Simulation summary

## GaAlNAs (R3m)
DFT-PBEsol results
formation energy: -0.26 eV per atom

## ZrTi<sub>3</sub>NbN<sub>5</sub> (No. 107)
MACE-MPA-0 (machine-learned potential) results
formation energy: -1.58 eV per atom

## ZnCdIn<sub>4</sub>Se<sub>8</sub> (No. 5)
PBEsol+D3(BJ) results
remark: doubtful: it includes the strain energy of another functional's geometry
formation energy: -0.47 eV per atom

## Mn<sub>2</sub>Fe<sub>3</sub>Co<sub>3</sub> (No. 25)
DFT-PBEsol results
remark: doubtful
formation energy: -0.01 eV per atom

## TiReS<sub>3</sub>Te (No. 156)
DFT (LDA) results
remark: doubtful: it includes the strain energy of another functional's geometry
formation energy: -0.70 eV per atom

## Pr<sub>2</sub>CoTiO<sub>6</sub> (No. 225)
DFT-r2SCAN results
remark: doubtful: it includes the strain energy of another functional's geometry
formation energy: -3.02 eV per atom

## HfN (No. 187)
PET-OMat-S (machine-learned potential) results
formation energy: -1.45 eV per atom
observed: HfN (B1, Fm-3m): formation enthalpy -88.2 kcal/mol, or -1.91 eV/atom (298 K)

## SnGeO<sub>4</sub> (No. 113)
DFT-PBE results
formation energy: -1.43 eV per atom

## TaMoCo<sub>6</sub> (No. 123)
DFT-PBEsol results
formation energy: -0.17 eV per atom

## Dy<sub>2</sub>FeGa<sub>8</sub> (No. 123)
DFT-PBE results
formation energy: -0.45 eV per atom

## MgZn<sub>3</sub>O<sub>4</sub> (No. 6)
PW91 results
remark: doubtful: it includes the strain energy of another functional's geometry
formation energy: -1.78 eV per atom

## GeSi<sub>2</sub>C<sub>2</sub>Sn (No. 156)
rSCAN results
remark: doubtful: it includes the strain energy of another functional's geometry
formation energy: 0.38 eV per atom

## EuBi2Ta2O9 (Aea2)
PBE+U results
formation energy: -2.83 eV per atom

## ZrS<sub>2</sub> (No. 29)
DFT-PBE results
remark: doubtful: it includes the strain energy of another functional's geometry
formation energy: -1.53 eV per atom
observed: ZrS2 (P-3m1): formation enthalpy -135.3 kcal/mol (298 K)

## TiReSe<sub>4</sub> (No. 187)
SevenNet-l3i5 (machine-learned potential) results
remark: doubtful: it includes the strain energy of another functional's geometry
formation energy: -0.54 eV per atom

## HgMgO2 (R3m)
DFT-PBEsol results
formation energy: -1.42 eV per atom

## Al<sub>7</sub>P<sub>4</sub>As<sub>3</sub> (No. 160)
PET-OMat-S (machine-learned potential) results
formation energy: -0.56 eV per atom

## V3O7F (Cmmm)
PBE+U results
formation energy: -2.19 eV per atom

## BaPdZnAs<sub>2</sub> (No. 12)
DFT-r2SCAN results
remark: doubtful: it includes the strain energy of another functional's geometry
formation energy: -0.76 eV per atom

## Nb<sub>2</sub>Se<sub>8</sub>I (No. 97)
TPSS results
remark: doubtful: it includes the strain energy of another functional's geometry
formation energy: -0.61 eV per atom

## Ga6P3As2Sb (Cm)
BLYP+D3 results
formation energy: -0.42 eV per atom

## In<sub>2</sub>AlN<sub>2</sub>Sb (No. 156)
PET-OMat-S (machine-learned potential) results
formation energy: -0.30 eV per atom

## PbSnAsF (No. 38)
rev-vdW-DF2 results
formation energy: -0.67 eV per atom

## LuTaO<sub>4</sub> (No. 65)
MACE-MPA-0 (machine-learned potential) results
formation energy: -3.39 eV per atom